r2SCAN gives SrCuInS3 (P21/m) a hole effective mass along the b axis of 0.48 m_e and a hole effective mass mh* at 2° from [100] of 31 m_e.